DFT results

AgSnF₅ in C2/c; r²SCAN; electron density-of-states effective mass: 0.53 mₑ; CB effective density of states at room temperature: 9.7e+18 per cm³; energy difference between the first and second conduction bands: 2.71 eV; m_h: 14 mₑ; m_dh*: 15 mₑ; valence band effective density of states N_v at room temperature: 1.5e+21 per cm³
K3Ba2US6 in C2/m; r2SCAN+rVV10; 44 component of the elastic stiffness tensor in Voigt notation: 17.1 GPa; 55 component of the elastic stiffness tensor in Voigt notation: 20.0 GPa; 66 component of the elastic stiffness tensor in Voigt notation: 22.2 GPa; 15 component of the elastic stiffness tensor in Voigt notation: -4.0 GPa; 25 component of the elastic stiffness tensor in Voigt notation: 4.4 GPa; 35 component of the elastic stiffness tensor in Voigt notation: -0.6 GPa
FeScIrO6 in P-31c; r2SCAN+U; Fe spin moment magnitude (with SOC): 3.97 μ_B; Ir spin moment magnitude (with SOC): 0.94 μ_B; net spin moment μ_S from a spin-orbit calculation: 2.18 μB per formula unit
Ti3CrB4 in Pm; r²SCAN; formation energy: -0.8 eV atom⁻¹
CuSb₂Xe₂F₁₆ in P2₁/c; r2SCAN+rVV10; E above hull: 3 meV atom⁻¹; E_coh: 3.03 eV atom⁻¹; crystallographic density D_x: 4.18 g/cm^3; formation energy E_f calculated with spin–orbit coupling (SOC): -1.898 eV atom⁻¹
Rb₂ThS₃ in C2/m; r2SCAN+rVV10; energy offset between the first and second valence bands: 0.13 eV
Ag2PdIrF8 in P-1; r²SCAN; formation energy: -1.4 eV atom⁻¹
RbNaTcO₄ in I4̄; r²SCAN; calculated minimum direct band gap: 0.40 eV
Bi2OS2 in P4/nmm; r2SCAN+rVV10 shifted to the HSE06 gap; ordinary-ray index of refraction at a wavelength of 589 nm: 4.80; refractive index at 589 nm for light polarized along c: 3.51
YMgAu₆ in C2/m; r²SCAN; Fermi-level DOS projected onto Y 4d orbitals (per eV per Y atom): 0.72; Fermi-level DOS projected onto Au 5d orbitals (per eV per Au atom): 0.072
Eu2Nb2O7 in C2/m; r²SCAN; valence band effective density of states N_v at room temperature: 1.1e+21 per cm³; energy separation to the next valence band of the same spin: 0.00 eV
C₃₅H₃₀BrFN₄O₄ in P1; r2SCAN+rVV10; hole effective mass at 4 degrees from the crystallographic a direction: 8.4 mₑ
Sr₂BiMnSe₅ in Cmc2₁; r2SCAN+rVV10; volume: 27 Å³ per atom
Pd₂Pt₅Cu₂ in C2/m; r²SCAN; mean Bader basin volume V_Bader of Pd: 14.2 Å³; mean Bader basin volume V_Bader of Pt: 16.1 Å³; mean Bader basin volume V_Bader of Cu: 10.4 Å³
Zr₂Ta₃Ru in P6₃/mmc; r²SCAN; volume: 19 Å³ per atom
La₂WN₃ in Immm; r²SCAN; 11 component of the elastic stiffness tensor in Voigt notation: 183 GPa; 12 component of the elastic stiffness tensor in Voigt notation: 75.8 GPa; 13 component of the elastic stiffness tensor in Voigt notation: 100 GPa; 22 component of the elastic stiffness tensor in Voigt notation: 407 GPa; 23 component of the elastic stiffness tensor in Voigt notation: 121 GPa; 33 component of the elastic stiffness tensor in Voigt notation: 321 GPa
BiFeO₃ in R3̄; r2SCAN+U; magnetic moment: 0.0 μB per atom [lab value: BiFeO3 (perovskite): saturation moment per atom = 0.01 μB (in a saturating field, 5 K, weak ferromagnetism of canted antiferromagnet, epitaxial film, SQUID magnetometry)]
LiZr₂Cd₅ in I4/mmm; r²SCAN; electron occupation of the 4d subshell per zirconium atom: 3.5; Zr 4d-band center vs. E_F (occupied states): -1.41 eV; electron occupation of the 4d subshell per cadmium atom: 10; Cd 4d-band center vs. E_F (occupied states): -9.10 eV
FeSeS in Pmn21; r²SCAN; m_e*: 1.70 mₑ
Ca2Ru2As2N in C2/m; r²SCAN; mean Bader charge on calcium atoms: 1.42 e; mean Bader charge on ruthenium atoms: 0.01 e; mean Bader charge on arsenic atoms: -0.78 e; mean Bader charge on nitrogen atoms: -1.31 e
RuPtZnAl in F4̄3m; r²SCAN; R at λ = 450 nm: 47 %; R at λ = 550 nm: 49 %; R at λ = 633 nm: 49 %; R at λ = 650 nm: 49 %
TaCuSn₂ in P4/nmm; r²SCAN; Cu–Sn nearest-neighbor distance: 2.60 Å; d_NN(Sn–Sn): 2.87 Å; Ta–Sn nearest-neighbor distance: 2.95 Å
CsBi4F13 in I-4; r²SCAN; mean Bader charge on cesium atoms: 0.94 e; mean Bader charge on bismuth atoms: 2.27 e; mean Bader charge on fluorine atoms: -0.77 e
RhAuZn2 in P4/mmm; r²SCAN; real part of the dielectric function at 633 nm: -11; ε″(633 nm): 16
NiIrCuSn in F4̄3m; r²SCAN; absorption cross section per particle volume (C_abs/V) for a small sphere immersed in water, 400 to 700 nm: 21 μm²/μm³; absorption cross section per particle volume (C_abs/V) for a small sphere immersed in water, 700 to 1350 nm: 6.7 μm²/μm³
K₂NbCl₄F₂ in C2/m; HSE; calculated minimum direct band gap: 2.57 eV
Ba2MnZrTe5 in Cmc21; HSE; calculated electronic band gap: 0.7 eV
HfVMn in Imma; r²SCAN; magnetic moment: 0.1 μB per atom
NaZr₂V₃O₁₂ in R3̄c; r²SCAN; calculated minimum direct band gap: 3.47 eV
Ca₂AgSn in Fm3̄m; r²SCAN; interband ε_2 at 0.5 eV: 1.9; interband ε_2 at 0.75 eV: 19; interband ε_2 at 1 eV: 26; interband ε_2 at 1.25 eV: 15; interband ε_2 at 1.5 eV: 20; interband ε_2 at 2 eV: 15
BaCaHgCl₆ in P3̄1c; r2SCAN+rVV10; volume: 30 Å³ per atom
V₂CrGa₂ in C2/m; r²SCAN; volume: 14 Å³ per atom